trigonal AlCo2Si2 (space group P-3m1, #164), Li incorporated on the Al sublattice, 11.1% Li doping by TM => DOS within ~0.4 eV of E_F 0.418 states/eV per atom
orthorhombic vanadium(IV) oxide (space group Pbca, #61) by r2SCAN => formation energy per atom -2.62 eV per atom; vs experiment: V2O4 (alpha, P21/c): formation enthalpy -1427.2 kJ/mol (298 K)
rhombohedral AsHgSb (space group R3m, #160) by PBEsol => Debye temperature from elastic constants 141.0 K
orthorhombic ordered Cs0.5Rb0.5F2 (space group Cmmm, #65) by r2SCAN => volume 20.0 Å³ per atom
hexagonal CuSbSr (space group P6_3/mmc, #194) by LDA (VWN) => DOS within ~0.4 eV of E_F 0.247 states/eV per atom
tetragonal HgKNaTe2 (space group I-4m2, #119), neutral Hg antisite on the Te site, 25-atom simulation cell by r2SCAN => mean outward displacement of first-shell atoms from the defect site -0.281 Å, maximum host-atom displacement 0.812 Å
rhombohedral GaRu2Sc4Sn (space group R-3m, #166), Al incorporated on the Ga sublattice, 1/4 substitution by r2SCAN => a-axis lattice constant 4.682 Å, unit cell dimension c 23.06 Å, average nearest-neighbor distance at the 8-coordinate dopant site 2.847 Å, volume change per atom 0.227 %
monoclinic AgAu4 (space group C2/m, #12), In incorporated on the Au sublattice, 1/24 substitution by BEEF-vdW => DOS within ~0.4 eV of E_F 0.277 states/eV per atom